| Crystal | Space group | System | Theory | Remark | Result |
|---|---|---|---|---|---|
| an extra Cl atom in amorphous Ta4N | - | in one cell, at the highest saddle of the easiest endless path, with nearby atoms Ta 2.30, Ta 2.30, Ta 2.41, Ta 2.51, Ta 2.79, Ta 2.80 Å away, without zero-point energy | PBEsol on rescaled r2SCAN geometries | not checked against measurements; a most stable site has a host atom moved to another place, and a lower one may have been missed; for H in metallic glasses such barriers are mostly above the measured ones; a learned potential made the glass | Ea,diff 3.42 eV |
| amorphous organosilicate dielectric (SiCOH) with a CH₂ bridge fraction of 0.25 (model composition Si₃₂C₁₆O₄₈H₃₂) | - | reaction Si-C + CH3OH → Si-OCH3 + H-C of one molecule with one Si-C bond, one bond picked for low TS energy, initial length 1.86 Å, attacked Si coordination: 3 O + 1 C, leaving C coordination: 2 H + 2 Si (108°, 111°, 114° to the bond), values for the product | r2SCAN+rVV10 | the glass is a bond-switching model | QTAIM charge of the attacked Si center 3.26 e; atoms-in-molecules (AIM) net charge of the leaving carbon -0.78 e; net atomic charge of the molecule's O from Bader analysis -1.39 e; Bader charge on the transferred H atom 0.02 e |
| gas-phase oxidative addition of HBr to Pt(CH₃)₂(CO)₂ to form PtH(CH₃)₂Br(CO)₂ | - | - | PW6B95-D3(BJ)//ωB97X-D3(BJ) | the same calculation in ωB97M-V missed its lab check on activation energies | enthalpy of activation at 298 K (singlet pathway, from separated reactants) 105.1 kJ/mol |
| hexagonal Ti₅Si₃ | P6₃/mcm, No. 193 | migration of the N interstitial | PBEsol on rescaled r2SCAN geometries | not checked against measurements | migration energy for three-dimensional diffusion excluding zero-point energy 4.42 eV; activation energy for three-dimensional migration including r2SCAN zero-point energy 4.40 eV |
| P42/nmc-phase HfO₂ whose cation sites are 6.25% Li and whose O sites are 4.69% vacant, the vacancies compensating the dopant | - | relaxed lattice parameters and positions (zero stress), one Hf₃₀Li₂O₆₁ SQS, no configurational averaging | r2SCAN+rVV10 | not checked against measurements; the tetragonal cell is distorted, and is tetragonal only on average | mean high-frequency relative permittivity 4.57 |
| rutile GeO₂ | P4₂/mnm, No. 136 | Ag incorporated on the Ge sublattice, charge -1, spin 1, about D2h symmetry, nucleus: O with 3 Ge at 1.87 to 1.90 Å, 4.46 Å from the atom with the most spin, mean of 8 alike | HSE06 | - | smallest-magnitude principal value of the ¹⁷O hyperfine tensor -0.29 MHz; principal component of A(¹⁷O) with the second-largest magnitude -0.35 MHz; ¹⁷O HFC principal value Aii (greatest in magnitude) -2.54 MHz; core contribution to the ¹⁷O Fermi contact term 0.49 MHz |
| bare amorphous Al2O3 | - | one impact of a neutral 25 eV Ar atom, incident along the normal, on a line that passes 0.83 Å from O 1.5 Å below the top and 1.21 Å from Al 1.9 Å below the top, slab at 0 K | r2SCAN molecular dynamics | not checked against measurements; one trajectory, not a mean; a learned potential made the glass | number of original slab bonds still broken between the remaining atoms after relaxation 1; post-relaxation number of new bonds between the remaining slab atoms 8 |
| zincite (ZnO) | - | Ga-Cu pair (Ga_Zn–Cu_Zn), charge +1, spin 1/2, about C1 symmetry, nucleus: Cu with 4 O at 1.91 to 2.20 Å, part of the defect and with the most spin | PBEsol on HSE06 geometries | - | atomic spin population (Voronoi partitioning) 0.581 electrons |
| Pca2₁ HfO₂ with 6.25% Y on cation sites, compensated by vacancies on 1.56% of O sites | - | (111)-oriented film at -3% epitaxial strain, biaxial, one Hf₃₀Y₂O₆₃ special quasirandom structure, uniform switching through the Pbcm phase, oxygen ions passing through the cation planes | LDA | the same calculation in r2SCAN+rVV10 missed its lab check; real films switch at far lower fields | Ec (intrinsic, max. path slope, forward) 15.9 MV/cm; intrinsic Ec from the steepest slope of the path (backward) 15.6 MV/cm |
| dissociation of aqueous [Ag(C₂HO₄)(H₂O)₂] into H⁺ and [Ag(C₂O₄)(H₂O)₂]⁻ | - | ligand, in any protonation state: oxalate | PBE0-D3(BJ)/SMD//B3LYP-D4 with no outer waters and a literature proton hydration energy | the same calculation in ωB97M-V/SMD missed its lab check; the method's mean absolute error on like measurements is 4.1 log units | acidity constant pK_a at 25 °C 6.2 |
| substitutional Co (on Si) at the (101) twin interface in Strukturbericht C54 TiSi₂ | - | solute coverage 1.24 nm⁻², axes a < b < c | PBEsol | the functionals differ on the solute's moment | Co dopant magnetic moment 0.60 μ_B |
| the reaction Ni(tmeda)Cl2* → NiCl2* + tmeda* on Al/Ni-terminated NiAl(110) precovered with 5.5 C2H5 per nm² | - | 1.64 nm² cell, tmeda: tetramethylethylenediamine | rev-vdW-DF2 | the layer has a lower arrangement that the search missed; the search may have missed a lower arrangement of the layer; DFT didn't follow the whole path | Ni-N bond length in the transition state (breaking bond) 2.00 Å; imaginary frequency of the transition state (magnitude, rigid slab) 64 cm^-1; Bader charge on the adsorbate in the transition state (net) -0.63 e; ZPVE correction to the forward barrier height -0.05 eV |